Calculated properties

With HSE06 at r2SCAN's lattice, we obtain for the C$_{O}$–Ge$_{Ga}$ pair in beta-Ga$_2$O$_3$ in C2/m (q = 0, 3-coordinate O and 4-coordinate Ga sites, point group C1) a bond length r(C–Ge) in the defect centre of 1.830 angstrom.